First-principles data

| Crystal | Space group | Method | Remark | Direct absorption edge (α = 1 μm⁻¹) [eV] | Calculated offset of the absorption onset above the band gap [eV] | Direct absorption edge (α = 10 μm⁻¹) [eV] | Direct-transition absorption coefficient α(589 nm) [per μm] | Ideal solar cell efficiency for a 0.5 μm thick absorber with direct absorption only [%] |
|---|---|---|---|---|---|---|---|---|
| BaSr2CdO4 | Cmcm | r2SCAN shifted to the HSE06 gap | - | 3.68 | 0.05 | 4.59 | 0.00 | 0.6 |
| Ce(H2PO2)3·H2O | P-1 | r2SCAN+rVV10 shifted to the HSE06 gap | - | 6.12 | 1.55 | 9.29 | 0.00 | 0.0 |
| KSiBO4 | P31c | r2SCAN shifted to the HSE06 gap | - | 8.91 | 1.60 | 9.37 | 0.00 | 0.0 |
| C6H5FN2O2 | P21/c | r2SCAN+rVV10 shifted to the HSE06 gap | - | 3.59 | 0.06 | 3.80 | 0.00 | 0.9 |
| Li2SiOS2 | Cmc21 | r2SCAN shifted to the HSE06 gap | - | 5.37 | 0.58 | 5.83 | 0.00 | 0.0 |
| C7H4N2F2 | P-1 | r2SCAN+rVV10 shifted to the HSE06 gap | - | 4.76 | 0.10 | 5.34 | 0.00 | 0.0 |
| Cs2RbBiCl6 | P21/c | r2SCAN+rVV10 shifted to the HSE06 gap | - | 5.08 | 0.06 | 5.18 | 0.00 | 0.0 |
| KNa2CuBr4 | Cmcm | r2SCAN+rVV10 shifted to the HSE06 gap | - | 4.01 | 0.10 | 6.07 | 0.00 | 0.0 |
| Bi3FeMo2O12 | C2/c | r2SCAN+U shifted to the HSE06 gap | - | 3.60 | 0.03 | 3.87 | 0.00 | 0.9 |
| Cs2(UO2)2(SO4)3 | P-421m | r2SCAN shifted to the HSE06 gap | - | 4.26 | 0.02 | 4.42 | 0.00 | 0.0 |
| K2Ru(SO4)2·6H2O | P21/c | r2SCAN shifted to the HSE06 gap | - | 7.27 | 3.14 | 8.72 | 0.00 | 0.0 |
| Na3PmTb2Se6 | C2/m | r2SCAN+rVV10 shifted to the HSE06 gap | 4f levels left out | 3.44 | 0.87 | 3.51 | 0.00 | 1.2 |
| ordered Ba0.5Sr0.5ClF | P4mm | r2SCAN shifted to the HSE06 gap | - | 7.67 | 0.79 | 8.11 | 0.00 | 0.0 |
| TlAgRe2O8 | C2/m | r2SCAN+rVV10 shifted to the HSE06 gap | - | 4.28 | 0.03 | 4.62 | 0.00 | 0.0 |
| Fe2P2O7 | P-1 | r2SCAN+U shifted to the HSE06 gap | - | 4.27 | 0.07 | 6.51 | 0.00 | 0.0 |
| Rb2SiF6 | P63mc | r2SCAN shifted to the HSE06 gap | - | 10.26 | 0.62 | 10.78 | 0.00 | 0.0 |
| Na5PaS5 | C2/m | r2SCAN shifted to the HSE06 gap | - | 3.18 | 0.05 | 3.25 | 0.00 | 2.9 |
| K3DyY2S6 | C2/m | r2SCAN+rVV10 shifted to the HSE06 gap | 4f levels left out | 3.98 | 0.72 | 4.05 | 0.00 | 0.0 |
| K2BiF8 | C2/m | r2SCAN shifted to the HSE06 gap | - | 4.09 | 0.25 | 4.76 | 0.00 | 0.0 |
| C7H6N6O2 | P-1 | r2SCAN+rVV10 shifted to the HSE06 gap | - | 3.08 | 0.05 | 3.13 | 0.00 | 2.8 |
| CsO3 | P21/c | r2SCAN shifted to the HSE06 gap | - | 3.36 | 0.11 | 3.42 | 0.00 | 0.6 |
| RbBiZnO3 | P21/m | r2SCAN shifted to the HSE06 gap | - | 3.58 | 0.22 | 4.64 | 0.00 | 0.9 |
| double perovskite Sr2CdTeO6 | - | r2SCAN shifted to the HSE06 gap | - | 4.14 | 0.61 | 4.51 | 0.00 | 0.1 |
| C16H18O2 | C2/c | r2SCAN+rVV10 shifted to the HSE06 gap | - | 4.57 | 0.03 | 4.72 | 0.00 | 0.0 |
| LiLaTiO4 | P4/nmm | r2SCAN shifted to the HSE06 gap | - | 4.20 | 0.17 | 5.11 | 0.00 | 0.0 |
| Tl2BaP4O12 | I-4 | r2SCAN shifted to the HSE06 gap+SOC | - | 5.51 | 0.27 | 5.56 | 0.00 | 0.0 |
| NaTl2F7 | R-3m | r2SCAN shifted to the HSE06 gap | - | 4.15 | 0.55 | 4.75 | 0.00 | 0.0 |
| Cu3Fe4V6O24 | P1 | r2SCAN+U shifted to the HSE06 gap | - | 3.37 | 0.10 | 3.56 | 0.00 | 1.6 |
| Na2Pb2(CO3)3 | Amm2 | r2SCAN shifted to the HSE06 gap+SOC | - | 4.78 | 0.30 | 5.03 | 0.00 | 0.0 |
| LiMgSbO4 | Imma | r2SCAN shifted to the HSE06 gap | - | 4.67 | 0.23 | 5.64 | 0.00 | 0.0 |
| Sr2AgF6 | P-1 | r2SCAN shifted to the HSE06 gap | - | 3.28 | 0.35 | 4.87 | 0.00 | 1.4 |
| ordered K0.5Li0.5HgBr3 | R-3 | r2SCAN+rVV10 shifted to the HSE06 gap | - | 3.49 | 0.00 | 3.89 | 0.00 | 1.3 |